{"formula": "hexagonal close-packed Pd", "case": "+2% (10-10) biaxial strain", "xc": "PET-OMAD-S (machine-learned potential)", "strain-induced change in total energy [meV per atom]": 6.764, "mean in-plane stress (negative in compression) [GPa]": 3.898}